rhombohedral Ag₃Cr₄S₈ [R3m] by HSE06 → computed band gap 0.00 eV
monoclinic As₄Ba₃Sn₂ [P2₁/c] by G0W0 with spin-orbit coupling → computed band gap 1.41 eV
Ba3Ge2Se2 [P2/c] by HSE06 → computed band gap 0.83 eV
tetragonal CaCl₄Cs₂ [I4/mmm] by HSEsol → computed band gap 6.42 eV
chalcopyrite MgSb₂Si by HSEsol → computed band gap 1.36 eV
TaAsO4 [Pna21] by HSE06 → computed band gap 4.46 eV
hexagonal BeTe₄Zn₃ [P6₃mc] by DD-r²SCANH with spin-orbit coupling → computed band gap 2.59 eV
orthorhombic Bi₃O₆Sr₂ [Imm2] by HSE06 → computed band gap 1.84 eV
BiSb31O48 [P1] by r²SCANh → computed band gap 3.24 eV
triclinic GaMnO₃ [P1̄] by HSE06 → computed band gap 3.57 eV
cubic BIr₆Mg₂ [Fm3̄m] by r²SCAN → computed band gap 0.00 eV
tetragonal AsBa₄BrTe₂ [I4/mmm] by HSE06 → computed band gap 1.33 eV
KSb3O8 [P-3m1] by HSE06 → computed band gap 3.54 eV
monoclinic MoPaSe₁₆Ti₂Zr₄ [C2/m] by HSE06 → computed band gap 1.08 eV
tetragonal sulfuric anhydride [I4̄2d] by HSE06 → computed band gap 7.64 eV
hexagonal tungsten(IV) oxide [P6₃/mmc] by HSE06+D3 → computed band gap 1.66 eV
tetragonal Bi₂H₄Hf₅ [I4/mmm] by HSE06 → computed band gap 0.00 eV
cubic BiCsO₃ [Fd3̄m] by HSE06 → computed band gap 0.56 eV
monoclinic ordered Hg₀.₅Zn₀.₅Te₀.₂₅Se₀.₇₅ [C2] by QSGW → computed band gap 1.30 eV
chalcopyrite As₂MgSn by HSE06 → computed band gap 1.30 eV
monoclinic As₂K₂MnO₆ [P2₁] by r²SCAN+U → computed band gap 3.26 eV
γ-Fe2SiO4 [Fd-3m] by HSE06 → computed band gap 3.09 eV
monoclinic BiHf₁₇O₄₈Ti₆ [Cm] by HSE06 → computed band gap 1.16 eV
BaC2S2O6F6 [C2/c] by HSE06 → computed band gap 8.53 eV